Relaxed structures from a DFT study of Ta on Hf's site near the interface of amorphous HfO2 on amorphous SiO2

They can include metastable forms and reference structures, such as a clean host or a free molecule. Learned potentials proposed many of the starting structures, and made any amorphous part.

A periodic cell (Hf39O150Si35Ta, charge -3, net moment 2 μB), relaxed in r2SCAN:
225
Lattice="11 0 0 0 11 0 0 0 24.3671" pbc="T T T"
O 7.131 3.918 0.02
Si 8.028 2.508 0.154
O 0.594 9 0.478
O 1.207 3.422 0.558
O 7.078 1.386 0.876
O 9.37 2.929 0.97
O 8.866 5.954 1.083
Hf 10.643 4.832 1.167
Hf 4.312 7.572 1.25
O 2.043 0.21 1.337
O 6.282 6.681 1.384
O 8.636 8.669 1.529
Hf 0.034 10.64 1.537
O 4.329 1.077 1.579
Hf 7.29 10.278 1.656
O 5.304 9.23 1.864
O 9.137 0.26 1.992
Hf 2.437 2.218 1.962
Hf 7.416 5.311 2.408
O 0.639 6.026 2.409
O 4.163 3.402 2.462
O 2.8 8.857 2.482
O 3.374 6.538 2.652
O 0.324 1.505 2.783
Hf 5.751 2.15 2.828
O 7.405 3.25 2.793
Hf 3.853 10.471 2.855
Hf 9.359 2.158 3.043
O 9.781 4.323 3.028
O 0.035 9.091 3.011
O 6.043 0.177 3.063
O 1.746 3.622 3.41
Hf 1.553 7.649 3.486
Hf 9.236 8.243 3.472
O 7.638 9.448 3.597
O 2.808 1.155 3.748
O 5.776 5.228 3.68
Hf 3.738 4.928 3.754
O 7.983 6.579 3.891
O 8.409 0.969 4.389
Hf 0.225 4.888 4.432
O 10.631 6.971 4.556
O 5.573 1.771 4.824
O 2.037 5.931 4.788
O 4.364 9.992 4.779
Hf 1.319 2.021 4.889
O 10.258 2.826 4.928
Hf 6.369 10.237 4.914
O 2.046 8.645 5.22
Hf 6.511 6.211 5.38
O 6.039 8.249 5.396
O 9.429 8.98 5.422
O 0.299 0.294 5.514
O 3.897 3.843 5.451
O 4.422 6.3 5.585
Hf 9.255 0.08 5.949
O 1.342 3.812 5.913
O 7.408 4.435 5.894
Hf 4.04 8.346 6.131
O 10.141 5.242 6.245
Hf 4.531 2.193 6.428
Hf 8.999 3.535 6.529
Hf 9.886 7.256 6.483
O 2.532 1.567 6.559
O 7.362 10.523 6.644
Hf 2.755 5.137 6.677
Hf 1.082 9.858 6.737
O 7.941 6.82 6.964
O 8.576 1.647 7.069
O 2.954 9.791 7.298
O 5.032 0.432 7.402
O 0.543 7.957 7.37
O 3.188 7.004 7.586
O 10.038 10.151 7.64
O 6.05 2.738 7.735
O 5.113 8.672 7.879
O 3.477 3.614 8.005
O 0.046 2.899 8.09
O 1.284 5.447 8.12
Hf 6.937 0.847 8.17
O 5.631 5.65 8.305
Hf 1.835 2.076 8.437
O 1.121 0.198 8.468
O 8.8 4.115 8.492
Hf 7.691 5.909 8.793
Hf 4.079 10.354 8.908
Hf 1.752 7.315 9.021
O 9.685 6.449 9.142
Hf 10.808 4.542 9.192
Hf 5.171 3.835 9.261
Hf 4.857 7.34 9.318
O 3.458 1.291 9.485
O 6.175 10.371 9.525
O 8.49 1.012 9.594
Hf 10.375 10.558 9.563
O 3.204 8.629 9.667
O 6.932 7.465 9.8
O 0.474 8.801 9.84
O 3.399 6.069 10.06
O 6.006 2.089 10.188
O 6.934 4.497 10.18
O 1.424 3.474 10.287
Hf 8.038 2.786 10.522
O 9.059 9.187 10.545
O 0.842 6.103 10.581
O 0.033 0.873 10.869
O 9.862 3.639 10.894
Hf 10.278 7.513 10.896
Hf 7.091 9.28 10.912
O 4.036 3.688 11.006
O 5.152 8.309 11.293
O 3.982 10.616 11.289
Hf 4.276 1.673 11.41
Hf 2.503 4.993 11.462
Hf 0.293 2.527 11.8
O 8.917 6.532 12.037
Si 4.207 9.295 12.178
O 7.286 10.765 12.18
O 2.42 1.892 12.336
O 7.97 2.279 12.41
O 0.267 7.896 12.561
O 2.914 8.67 12.94
Si 7.041 1.103 13.037
O 5.489 1.561 12.965
O 0.962 4.28 12.97
O 3.416 5.829 13.046
O 7.237 8.171 13.043
Si 8.36 7.037 13.433
O 5.165 9.708 13.459
O 0.306 1.8 13.696
Si 1.854 1.407 13.798
O 2.036 10.841 13.99
Si 0.028 7.609 14.107
Si 6.12 8.638 14.176
O 9.595 4.129 14.307
O 7.679 5.882 14.337
Si 2.322 9.314 14.315
Si 0.193 4.549 14.393
Si 4.281 5.994 14.374
O 5.306 7.272 14.429
O 9.436 7.812 14.383
O 7.493 0.835 14.584
O 5.072 4.586 14.626
O 0.383 6.132 14.623
O 2.753 2.182 14.883
O 0.989 8.631 14.905
Si 8.398 4.736 15.23
O 6.985 9.343 15.363
O 3.413 9.254 15.512
O 3.417 6.224 15.748
O 7.21 3.783 15.832
O 0.702 3.885 15.78
Si 7.646 10.802 15.79
Si 5.585 3.885 15.995
O 4.912 2.431 16.287
O 9.191 10.814 16.339
Si 3.356 1.985 16.361
O 9.194 5.383 16.482
O 3.046 0.486 16.845
O 0.266 1.454 16.787
Si 3.349 9.917 16.978
O 6.821 0.294 17.092
Si 0.863 2.956 17.077
O 5.035 4.799 17.241
Si 4.148 6.171 17.195
O 2.462 2.901 17.365
O 5.23 7.353 17.426
Si 10.01 0.666 17.461
O 4.748 9.861 17.7
O 2.332 9.05 17.876
Si 8.896 5.728 18.023
O 7.526 6.511 18.097
O 9.116 1.839 18.172
Si 6.149 10.365 18.215
O 3.028 6.445 18.328
O 0.12 3.488 18.426
Si 6.393 7.519 18.544
O 7.008 9.015 18.476
O 10.086 6.615 18.623
O 10.519 10.714 18.674
O 8.672 4.354 18.829
Si 9.656 3.105 19.041
Si 2.574 7.881 18.982
O 5.923 0.163 19.581
O 1.194 7.644 19.707
O 5.893 7.15 20.03
Si 10.659 7.323 19.954
O 3.649 8.419 20.059
Si 9.948 10.326 20.156
O 9.915 8.723 20.264
O 8.437 10.843 20.266
O 9.651 2.833 20.643
Si 7.028 0.483 20.709
O 7.165 2.084 20.731
Si 4.702 7.645 21.035
O 10.53 6.342 21.218
O 10.831 0.03 21.311
Si 8.304 2.863 21.568
O 3.914 6.361 21.611
O 7.727 4.331 21.846
O 5.297 8.639 22.134
O 6.592 10.939 22.126
O 1.096 2.045 22.517
Si 0.518 0.516 22.7
O 2.559 4.324 22.726
O 5.159 4.365 22.737
O 1.171 7.752 22.679
Si 10.785 6.842 22.759
Si 3.847 5.335 22.872
O 1.806 10.438 22.891
O 8.504 2.13 22.996
Si 6.696 4.775 23.026
O 6.859 6.345 23.134
Si 5.67 9.969 23.073
O 9.501 7.705 23.196
Si 1.95 3.04 23.494
O 10.983 5.578 23.719
Si 1.657 8.927 23.678
O 10.666 0.407 24.032
O 3.136 2.122 24.137
O 6.89 9.338 24.099
Ta 3.576 0.105 24.221
O 3.835 6.175 24.228
O 3.2 8.915 24.232
Hf 7.934 7.494 24.36

A periodic cell (Hf39O150Si35Ta, charge -3, net moment 2 μB), relaxed in r2SCAN:
225
Lattice="11 0 0 0 11 0 0 0 24.3671" pbc="T T T"
Hf 7.957 7.553 0.018
O 7.151 3.998 0.066
Si 8.031 2.579 0.181
O 0.621 8.842 0.511
O 1.227 3.557 0.618
O 7.074 1.457 0.91
O 9.369 2.941 1.017
Hf 10.588 4.815 1.192
Hf 4.206 7.614 1.171
O 4.741 9.68 1.23
O 8.832 6.092 1.255
O 8.839 8.807 1.406
Hf 0.107 10.529 1.45
O 2.098 0.103 1.512
O 6.228 6.938 1.451
O 4.267 1.108 1.614
Hf 7.452 10.385 1.595
O 9.214 0.319 1.86
Hf 2.42 2.231 1.95
Hf 7.279 5.377 2.4
O 0.569 6.074 2.392
O 4.174 3.399 2.486
O 3.268 6.465 2.539
O 2.927 8.798 2.616
O 0.335 1.536 2.796
Hf 5.75 2.118 2.79
O 7.367 3.311 2.804
O 5.992 0.064 2.967
Hf 9.384 2.144 3.037
O 9.852 4.25 3.046
O 0.056 9.081 3.033
Hf 3.773 10.551 2.964
O 1.754 3.647 3.434
Hf 9.239 8.172 3.36
O 7.526 9.272 3.361
Hf 1.548 7.635 3.483
Hf 3.678 4.937 3.733
O 5.707 5.302 3.679
O 2.802 1.194 3.811
O 7.965 6.529 3.918
O 8.365 0.795 4.271
Hf 0.211 4.911 4.451
O 10.617 6.986 4.548
O 5.568 1.731 4.77
O 2.017 5.951 4.789
O 4.43 10.017 4.828
Hf 6.452 10.155 4.823
Hf 1.282 2.033 4.895
O 10.191 2.752 4.97
O 2.062 8.669 5.229
O 9.274 8.981 5.289
Hf 6.482 6.189 5.411
O 6.055 8.222 5.381
O 0.286 0.268 5.5
O 3.889 3.854 5.456
O 4.39 6.32 5.599
Hf 9.248 0.097 5.927
O 1.303 3.831 5.915
O 7.385 4.421 5.909
Hf 4.044 8.359 6.147
O 10.099 5.274 6.234
Hf 4.514 2.17 6.373
Hf 9.826 7.311 6.431
O 2.504 1.575 6.553
Hf 8.988 3.551 6.553
O 7.32 10.541 6.601
Hf 2.745 5.137 6.687
Hf 1.075 9.841 6.727
O 8.541 1.646 7.025
O 7.92 6.821 6.987
O 0.512 7.926 7.324
O 2.928 9.78 7.345
O 4.978 0.454 7.452
O 3.169 7.005 7.587
O 9.98 10.054 7.574
O 6.022 2.738 7.69
O 5.106 8.659 7.891
O 3.447 3.6 8.008
Hf 6.896 0.84 8.145
O 0.026 2.917 8.089
O 1.272 5.441 8.135
O 5.625 5.644 8.295
O 1.024 0.22 8.409
Hf 1.812 2.075 8.434
O 8.784 4.099 8.519
Hf 7.686 5.905 8.815
Hf 4.074 10.338 8.944
Hf 1.732 7.315 9.005
Hf 5.155 3.825 9.235
Hf 10.799 4.543 9.223
O 9.666 6.422 9.208
Hf 4.845 7.324 9.335
O 8.486 0.999 9.549
O 3.378 1.243 9.517
O 6.174 10.355 9.521
Hf 10.325 10.565 9.511
O 3.195 8.603 9.691
O 6.916 7.447 9.821
O 0.453 8.808 9.79
O 3.403 6.035 10.045
O 5.987 2.064 10.143
O 6.911 4.479 10.181
O 1.412 3.464 10.292
Hf 8.032 2.776 10.496
O 9.047 9.183 10.53
O 0.854 6.121 10.602
O 0.012 0.845 10.845
O 9.857 3.608 10.905
Hf 10.293 7.536 10.912
Hf 7.085 9.269 10.915
O 4.03 3.664 10.993
O 5.152 8.296 11.317
O 3.993 10.596 11.311
Hf 4.269 1.661 11.407
Hf 2.505 4.978 11.46
Hf 0.293 2.486 11.801
O 8.962 6.539 12.074
Si 4.223 9.285 12.215
O 7.285 10.763 12.168
O 2.42 1.861 12.342
O 7.963 2.272 12.385
O 0.273 7.985 12.569
Si 7.042 1.099 13.028
O 5.49 1.558 12.956
O 0.972 4.249 12.958
O 3.433 5.815 13.036
O 2.951 8.655 13.006
O 7.264 8.176 13.054
Si 8.394 7.054 13.462
O 5.192 9.714 13.482
O 0.313 1.762 13.697
Si 1.865 1.388 13.814
O 2.072 10.829 14.037
Si 0.053 7.641 14.108
Si 6.148 8.637 14.189
O 9.61 4.125 14.305
Si 0.207 4.554 14.375
O 7.712 5.903 14.369
Si 4.3 5.993 14.363
O 5.324 7.271 14.419
O 9.464 7.84 14.41
Si 2.367 9.307 14.382
O 7.508 0.83 14.57
O 5.098 4.59 14.62
O 0.398 6.14 14.56
O 2.764 2.178 14.89
O 1.029 8.613 14.949
Si 8.428 4.74 15.242
O 7.018 9.34 15.373
O 3.449 9.26 15.592
O 3.433 6.23 15.736
O 7.234 3.792 15.841
O 0.732 3.913 15.766
Si 7.658 10.812 15.792
Si 5.608 3.899 15.996
O 4.927 2.449 16.29
Si 3.373 1.995 16.369
O 9.19 10.859 16.374
O 9.25 5.371 16.487
O 0.272 1.497 16.785
O 3.067 0.501 16.876
O 6.79 0.298 17.066
Si 0.885 2.992 17.072
Si 3.365 9.934 17.058
O 5.064 4.827 17.233
Si 4.173 6.195 17.18
O 2.483 2.926 17.36
O 5.248 7.391 17.393
Si 10.034 0.701 17.488
O 4.735 9.904 17.846
O 2.331 9.06 17.942
Si 8.938 5.769 18.015
O 7.542 6.515 18.035
O 9.158 1.872 18.23
Si 6.19 10.38 18.238
O 3.066 6.46 18.324
O 0.158 3.534 18.424
Si 6.422 7.527 18.508
O 7.048 9.021 18.454
O 10.096 6.725 18.583
O 10.583 10.734 18.668
O 8.736 4.416 18.861
Si 2.6 7.869 19.026
Si 9.708 3.156 19.074
O 6.104 0.186 19.605
O 1.257 7.545 19.793
O 5.921 7.136 19.99
Si 10.688 7.324 19.965
O 3.684 8.416 20.088
Si 10.137 10.371 20.202
O 10.052 8.764 20.321
O 8.641 10.919 20.407
Si 7.189 0.522 20.744
O 9.727 2.907 20.679
O 7.269 2.128 20.758
Si 4.77 7.654 21.032
O 10.437 6.25 21.132
O 0.15 0.053 21.259
Si 8.385 2.93 21.607
O 3.987 6.395 21.659
O 7.782 4.391 21.877
O 5.44 8.666 22.074
O 6.701 10.968 22.141
O 1.016 2.245 22.519
Si 0.825 0.611 22.644
O 5.213 4.357 22.706
Si 10.6 6.468 22.744
O 2.605 4.353 22.763
O 2.343 10.988 22.83
Si 3.904 5.328 22.885
O 8.524 2.187 23.043
Si 6.726 4.814 23.035
O 1.118 7.013 23.046
Si 5.739 9.995 23.03
O 6.843 6.379 23.213
O 9.486 7.557 23.173
Si 1.937 3.104 23.543
O 10.417 5.112 23.573
Si 1.494 8.529 23.56
O 10.962 0.327 23.964
O 3.075 8.676 24.032
O 6.936 9.411 24.131
O 3.009 2.092 24.23
O 3.947 6.098 24.278
Ta 3.623 10.903 24.281

A periodic cell (Hf39O150Si35Ta, charge -4, net moment 1 μB), relaxed in r2SCAN:
225
Lattice="11 0 0 0 11 0 0 0 24.3671" pbc="T T T"
Hf 7.925 7.478 -0.002
Si 8.047 2.506 0.149
O 0.607 9.015 0.478
O 1.206 3.44 0.553
O 7.112 1.389 0.885
O 9.386 2.936 0.965
O 8.877 5.945 1.087
Hf 10.654 4.834 1.165
Hf 4.295 7.583 1.249
O 2.044 0.241 1.418
O 6.294 6.644 1.365
O 8.62 8.649 1.543
Hf 0.058 10.654 1.544
O 4.351 1.17 1.585
Hf 7.277 10.272 1.643
Hf 2.458 2.243 1.944
O 5.367 9.154 1.911
O 9.153 0.253 2.002
Hf 7.423 5.322 2.412
O 0.644 6.034 2.41
O 4.181 3.438 2.486
O 2.793 8.832 2.457
O 3.373 6.53 2.658
O 0.317 1.526 2.825
Hf 5.754 2.16 2.84
O 7.404 3.269 2.788
Hf 3.813 10.505 2.753
O 6.026 0.18 3.036
Hf 9.358 2.166 3.035
O 9.79 4.329 3.027
O 0.039 9.09 3.012
O 1.748 3.647 3.415
Hf 1.552 7.649 3.474
Hf 9.233 8.256 3.469
O 7.664 9.489 3.623
O 5.785 5.246 3.702
O 2.833 1.193 3.764
Hf 3.745 4.944 3.769
O 7.984 6.596 3.903
O 8.402 1.013 4.392
Hf 0.228 4.885 4.434
O 10.621 6.961 4.553
O 5.589 1.737 4.843
O 2.033 5.938 4.809
O 4.345 9.959 4.756
Hf 1.319 2.019 4.864
O 10.253 2.85 4.934
Hf 6.323 10.249 4.887
O 2.021 8.647 5.226
Hf 6.509 6.228 5.384
O 6.044 8.251 5.405
O 9.46 8.987 5.431
O 0.285 0.305 5.517
O 3.917 3.852 5.475
O 4.414 6.314 5.59
Hf 9.232 0.073 5.925
O 1.352 3.802 5.924
O 7.413 4.449 5.921
Hf 4.032 8.36 6.109
O 10.15 5.238 6.266
Hf 4.522 2.182 6.418
Hf 9.002 3.529 6.527
Hf 9.889 7.252 6.471
O 2.529 1.556 6.559
O 7.34 10.528 6.622
Hf 2.751 5.139 6.678
Hf 1.063 9.855 6.722
O 7.949 6.833 6.976
O 8.57 1.642 7.071
O 2.932 9.784 7.305
O 5.017 0.427 7.412
O 0.528 7.956 7.384
O 3.184 7.004 7.597
O 10.019 10.167 7.64
O 6.038 2.728 7.74
O 5.1 8.676 7.877
O 3.463 3.608 8.02
O 0.038 2.895 8.104
O 1.28 5.445 8.135
Hf 6.933 0.837 8.153
O 5.625 5.643 8.301
Hf 1.832 2.074 8.417
O 1.111 0.197 8.475
O 8.796 4.104 8.505
Hf 7.687 5.898 8.784
Hf 4.062 10.349 8.903
Hf 1.746 7.317 9.019
Hf 10.802 4.539 9.201
O 9.673 6.433 9.178
Hf 5.16 3.83 9.258
Hf 4.851 7.336 9.304
O 3.44 1.283 9.494
O 6.17 10.366 9.524
O 8.475 1.008 9.594
Hf 10.369 10.557 9.556
O 3.2 8.623 9.681
O 6.925 7.456 9.797
O 0.467 8.802 9.848
O 3.403 6.06 10.063
O 5.994 2.087 10.199
O 6.923 4.492 10.182
O 1.415 3.475 10.299
Hf 8.03 2.782 10.514
O 9.05 9.18 10.543
O 0.844 6.112 10.596
O 0.007 0.865 10.886
O 9.853 3.635 10.907
Hf 10.275 7.515 10.901
Hf 7.082 9.273 10.901
O 4.029 3.68 11.013
O 5.151 8.3 11.299
O 3.979 10.609 11.299
Hf 4.273 1.666 11.407
Hf 2.501 4.989 11.457
Hf 0.287 2.522 11.8
O 8.933 6.524 12.064
Si 4.205 9.286 12.182
O 7.278 10.748 12.188
O 2.414 1.878 12.339
O 7.961 2.267 12.407
O 0.256 7.924 12.572
O 2.913 8.663 12.948
Si 7.034 1.092 13.037
O 5.481 1.549 12.972
O 0.965 4.275 12.973
O 3.418 5.822 13.049
O 7.236 8.159 13.052
Si 8.364 7.036 13.45
O 5.16 9.697 13.468
O 0.303 1.801 13.705
Si 1.847 1.398 13.8
O 2.018 10.831 13.999
Si 0.022 7.615 14.113
Si 6.12 8.63 14.181
O 9.597 4.115 14.31
Si 2.32 9.307 14.322
Si 0.194 4.546 14.389
O 7.687 5.879 14.357
Si 4.283 5.984 14.374
O 5.306 7.262 14.438
O 9.432 7.819 14.404
O 7.488 0.827 14.588
O 5.077 4.576 14.626
O 0.37 6.13 14.613
O 2.756 2.164 14.886
O 0.994 8.617 14.923
Si 8.405 4.725 15.237
O 6.986 9.336 15.368
O 3.413 9.253 15.517
O 3.416 6.207 15.747
O 7.214 3.773 15.837
O 0.716 3.894 15.777
Si 7.651 10.794 15.793
Si 5.589 3.874 15.995
O 4.915 2.419 16.287
O 9.201 10.812 16.334
Si 3.358 1.974 16.364
O 9.213 5.361 16.487
O 0.273 1.461 16.771
O 3.045 0.479 16.86
Si 3.354 9.909 16.986
O 6.837 0.277 17.105
Si 0.87 2.96 17.071
O 5.037 4.786 17.24
Si 4.147 6.156 17.194
O 2.469 2.899 17.362
O 5.224 7.342 17.421
Si 10.022 0.669 17.453
O 4.759 9.858 17.694
O 2.345 9.034 17.885
Si 8.902 5.725 18.023
O 7.527 6.503 18.059
O 9.125 1.847 18.151
Si 6.157 10.35 18.228
O 3.025 6.423 18.325
O 0.125 3.492 18.418
Si 6.39 7.494 18.541
O 7.001 8.992 18.49
O 10.083 6.621 18.622
O 10.552 10.73 18.665
O 8.678 4.355 18.834
Si 9.662 3.104 19.036
Si 2.587 7.86 18.991
O 5.927 0.15 19.59
O 1.205 7.621 19.708
O 5.892 7.089 20.016
Si 10.664 7.323 19.957
O 3.674 8.391 20.053
Si 9.969 10.338 20.147
O 9.935 8.733 20.245
O 8.453 10.85 20.201
O 9.663 2.82 20.631
Si 7.051 0.467 20.706
O 7.181 2.069 20.728
Si 4.726 7.62 21.042
O 10.518 6.346 21.217
O 10.826 0.035 21.317
Si 8.319 2.85 21.565
O 3.92 6.355 21.632
O 7.743 4.32 21.827
O 5.358 8.628 22.098
O 6.679 10.894 22.123
O 1.086 2.053 22.497
Si 0.543 0.514 22.704
O 2.576 4.3 22.726
O 5.176 4.349 22.713
O 1.156 7.763 22.67
Si 10.779 6.85 22.763
Si 3.861 5.31 22.885
O 1.813 10.43 22.88
O 8.529 2.123 22.991
Si 6.71 4.764 23.01
O 6.873 6.333 23.109
Si 5.702 9.963 23.069
O 9.494 7.707 23.198
Si 1.954 3.016 23.496
O 10.984 5.583 23.714
Si 1.664 8.936 23.669
O 10.694 0.424 24.042
O 6.928 9.308 24.087
O 3.086 2.073 24.159
O 3.209 8.849 24.199
Ta 3.697 0.024 24.297
O 3.86 6.128 24.25
O 7.149 3.908 24.365

A periodic cell (Hf39O150Si35Ta, charge -4, net moment 1 μB), relaxed in r2SCAN:
225
Lattice="11 0 0 0 11 0 0 0 24.3671" pbc="T T T"
O 5.269 1.237 0.002
Si 8.311 2.466 0.037
Hf 7.888 7.44 0.03
Ta 3.825 0.006 0.087
O 0.61 8.98 0.524
O 1.182 3.503 0.573
O 7.539 1.25 0.749
O 9.526 2.969 0.962
O 8.785 5.86 1.048
Hf 10.629 4.861 1.173
Hf 4.326 7.58 1.246
O 5.101 9.604 1.447
O 2.114 0.097 1.538
O 6.28 6.835 1.452
O 8.674 8.655 1.513
Hf 7.334 10.274 1.587
Hf 0.072 10.604 1.616
Hf 5.647 2.067 1.733
Hf 2.31 2.19 1.982
O 9.204 0.161 2.15
O 4.114 3.378 2.218
Hf 7.512 5.215 2.541
O 0.581 6.024 2.467
O 7.311 3.157 2.625
O 3.335 6.441 2.571
O 2.969 8.793 2.6
O 0.3 1.525 2.797
O 5.961 0.44 2.854
Hf 3.783 10.604 2.905
Hf 9.24 2.124 3.064
O 9.612 4.392 3.064
O 0.06 9.061 3.055
O 1.705 3.646 3.415
Hf 1.594 7.644 3.51
Hf 9.181 8.312 3.487
O 7.464 9.473 3.474
Hf 3.77 4.832 3.641
O 5.775 5.268 3.644
O 2.812 1.238 3.817
O 8.005 6.629 3.928
O 8.358 0.891 4.426
Hf 0.19 4.923 4.43
O 10.615 7.01 4.582
O 2.035 5.933 4.771
O 4.422 10.036 4.778
Hf 1.285 2.05 4.918
O 10.193 2.833 4.905
Hf 6.384 10.525 4.854
O 5.756 1.434 5.2
O 2.07 8.684 5.231
O 3.921 3.831 5.405
Hf 6.477 6.293 5.381
O 6.055 8.282 5.429
O 9.326 9.02 5.405
O 0.276 0.309 5.543
O 4.414 6.332 5.587
O 7.392 4.46 5.831
O 1.318 3.836 5.908
Hf 9.241 0.089 6.025
Hf 4.108 8.402 6.136
O 10.119 5.26 6.253
Hf 4.551 2.19 6.434
Hf 8.946 3.565 6.511
Hf 9.857 7.286 6.472
O 2.514 1.575 6.568
Hf 2.779 5.158 6.628
Hf 1.105 9.867 6.74
O 7.33 10.526 6.676
O 7.928 6.821 6.984
O 8.562 1.674 7.091
O 0.541 7.959 7.343
O 2.953 9.793 7.356
O 4.952 0.501 7.599
O 3.211 7.012 7.584
O 10.026 10.09 7.649
O 6.05 2.788 7.775
O 5.115 8.701 7.929
O 3.461 3.638 8.019
O 0.054 2.9 8.102
O 1.292 5.453 8.098
Hf 6.896 0.854 8.17
O 5.647 5.667 8.306
Hf 1.848 2.087 8.436
O 1.082 0.217 8.468
O 8.795 4.131 8.486
Hf 7.694 5.915 8.809
Hf 1.755 7.316 8.977
Hf 4.056 10.355 8.998
Hf 10.814 4.549 9.173
O 9.692 6.458 9.155
Hf 5.147 3.872 9.272
Hf 4.863 7.342 9.329
O 8.472 1.012 9.599
O 3.37 1.28 9.584
O 6.173 10.377 9.578
Hf 10.371 10.563 9.563
O 3.194 8.586 9.72
O 6.939 7.467 9.827
O 0.478 8.812 9.824
O 3.444 6.011 10.032
O 5.979 2.101 10.217
O 6.929 4.505 10.197
O 1.421 3.487 10.292
Hf 8.024 2.785 10.52
O 0.868 6.125 10.568
O 9.069 9.187 10.558
O 0.015 0.854 10.904
O 9.856 3.633 10.882
Hf 10.303 7.525 10.886
Hf 7.1 9.277 10.923
O 4.034 3.681 11.049
O 5.16 8.3 11.325
O 3.989 10.607 11.336
Hf 4.285 1.681 11.439
Hf 2.51 4.995 11.444
Hf 0.292 2.528 11.787
O 8.955 6.524 12.04
Si 4.219 9.283 12.212
O 7.306 10.743 12.221
O 2.413 1.878 12.35
O 7.971 2.271 12.414
O 0.277 7.928 12.566
O 0.971 4.287 12.94
O 5.503 1.542 13.007
O 3.431 5.837 13.031
O 7.248 8.152 13.045
O 2.924 8.666 12.977
Si 7.058 1.091 13.057
Si 8.379 7.028 13.425
O 5.178 9.692 13.496
O 0.301 1.827 13.705
Si 1.839 1.398 13.803
O 1.98 10.828 14.012
Si 0.033 7.611 14.103
Si 6.144 8.618 14.185
O 9.608 4.112 14.288
O 7.694 5.869 14.321
Si 2.313 9.311 14.338
Si 0.204 4.545 14.356
Si 4.294 5.983 14.356
O 5.327 7.253 14.447
O 9.442 7.809 14.388
O 7.537 0.821 14.604
O 5.081 4.57 14.609
O 0.381 6.125 14.597
O 2.77 2.14 14.889
O 0.994 8.605 14.936
Si 8.417 4.726 15.209
O 7.024 9.314 15.37
O 3.407 9.27 15.534
O 0.747 3.881 15.725
O 3.416 6.202 15.724
O 7.228 3.78 15.822
Si 7.692 10.769 15.794
Si 5.602 3.875 15.977
O 4.933 2.42 16.285
O 9.241 10.767 16.347
Si 3.376 1.973 16.365
O 9.231 5.382 16.448
O 0.305 1.449 16.759
O 3.059 0.489 16.893
Si 0.891 2.961 17.024
Si 3.358 9.916 17.005
O 6.87 0.246 17.102
O 5.051 4.795 17.22
Si 4.144 6.152 17.169
O 2.483 2.914 17.348
Si 10.054 0.658 17.445
O 5.203 7.355 17.407
O 4.764 9.863 17.712
O 2.351 9.036 17.904
Si 8.892 5.736 17.979
O 7.523 6.524 17.988
O 9.126 1.848 18.078
Si 6.169 10.349 18.232
O 0.113 3.533 18.332
O 3.015 6.404 18.296
Si 6.377 7.479 18.52
O 6.981 8.98 18.539
O 10.059 6.608 18.638
O 10.585 10.777 18.703
O 8.638 4.35 18.758
Si 9.657 3.123 18.932
Si 2.58 7.833 18.978
O 5.958 0.194 19.568
O 1.202 7.58 19.693
O 5.883 7.001 19.977
Si 10.659 7.314 19.961
O 3.673 8.329 20.055
O 9.954 8.74 20.23
Si 9.998 10.346 20.175
O 8.482 10.86 20.226
O 9.707 2.841 20.519
Si 7.066 0.457 20.712
O 7.213 2.054 20.788
Si 4.723 7.523 21.011
O 10.51 6.358 21.239
O 10.844 10.994 21.386
Si 8.41 2.865 21.496
O 3.922 6.262 21.614
O 7.786 4.312 21.789
O 5.378 8.512 22.073
O 6.631 10.826 22.083
O 1.017 2.079 22.517
O 1.111 7.847 22.648
O 5.192 4.281 22.73
Si 0.531 0.527 22.774
O 2.62 4.233 22.794
Si 10.756 6.902 22.777
O 8.822 2.166 22.889
Si 3.892 5.263 22.907
Si 6.739 4.667 22.989
Si 5.695 9.85 23.019
O 1.836 10.492 23.009
O 6.868 6.227 23.184
O 9.444 7.715 23.199
Si 1.901 2.995 23.548
Si 1.659 8.954 23.704
O 0.001 5.661 23.76
O 10.695 0.426 24.125
O 6.941 9.287 24.055
O 3.921 6.138 24.239
O 3.187 8.809 24.223
O 2.874 1.909 24.254
O 7.18 3.697 24.269
